Computed values

| Compound | Symmetry | Functional | Volume [Å³ per atom] |
|---|---|---|---|
| Au$_{3}$Si$_{2}$Y | P6/mmm, hexagonal | r²SCAN | 19 |